Q: What does r2SCAN meta-GGA give for a (10$\bar{1}$0)-oriented Mn$_{2}$Ge surface (#194) (terminated by half a plane of MnGe, with 2 Mn beneath)?
A: The electron work function is 4.22 eV.

Q: What does r2SCAN meta-GGA give for a (111)-oriented Zr$_{2}$Al$_{3}$ surface (#43) (Al-terminated, with Al and Zr beneath)?
A: The electron work function is 4.34 eV.

Q: What does r2SCAN meta-GGA give for a (001)-oriented LaRu$_{2}$RhB$_{2}$ surface (#65) (terminated by half a plane of LaB$_{2}$, with Ru$_{2}$Rh beneath)?
A: The electron work function is 2.97 eV.

Task: estimate the r2SCAN meta-GGA result for a (100)-oriented YbCu$_{4}$Cd surface (#216) (Yb-terminated, with 2 Cu beneath).
Answer: electron work function 2.63 eV

Task: estimate the r2SCAN meta-GGA result for the (001) surface of ScCuAu (I4mm) (ending in Cu over Sc).
Answer: electron work function 4.65 eV

Q: What does r2SCAN meta-GGA give for a (10$\bar{1}$1)-oriented C14 TiCr$_{2}$ surface (terminated by half a plane of Cr, with TiCr beneath)?
A: The electron work function is 3.54 eV.

Task: estimate the r2SCAN meta-GGA result for a (110)-oriented Ta$_{4}$CoP surface (#124) (terminated by half a plane of CoP, with Ta beneath).
Answer: electron work function 4.22 eV

Q: What does r2SCAN meta-GGA give for a (100)-oriented YCoIn$_{5}$ surface (#123) (terminated by half a plane of In, with YCoIn$_{2}$ beneath)?
A: The electron work function is 4.22 eV.

Q: What does r2SCAN meta-GGA give for a (001)-oriented AgCuNi$_{2}$F$_{8}$ surface (#65) (terminated by half a plane of AgF$_{2}$, with Ni beneath)?
A: The electron work function is 6.44 eV.

Q: What does r2SCAN meta-GGA give for the (101) surface of BaPdGe3 (I4mm) (ending in Ba over Ge and Ge)?
A: The electron work function is 1.97 eV.

Q: What does r2SCAN meta-GGA give for a (100)-oriented Ru$_{3}$Sn$_{7}$ surface (#229) (terminated by 2 Sn, with RuSn$_{4}$ beneath)?
A: The electron work function is 4.58 eV.

Task: estimate the r2SCAN meta-GGA result for a (20$\bar{1}$)-oriented Mg$_{2}$PdGa$_{2}$ surface (#12) (Mg-terminated, with MgGa beneath).
Answer: electron work function 3.80 eV